First-principles data

Compound & Space group & Functional & Reflectance at a wavelength of 450 nm [%] & Reflectance at a wavelength of 550 nm [%] & Reflectance at a wavelength of 633 nm [%] & Reflectance at a wavelength of 650 nm [%] \\
\hline
WPt & Amm2 & r2SCAN meta-GGA & 58 & 59 & 58 & 58 \\